When F at an interstitial site (F_i) in titanium diboride (TiB2) (space group P6/mmm) (most stable position, F coordination: 1 B + 3 Ti) is calculated with r2SCAN, the shortest F-B interatomic distance is 1.55 angstrom, the shortest F-Ti interatomic distance is 1.96 angstrom and the distance from F to the nearest ideal B lattice site is 1.27 angstrom.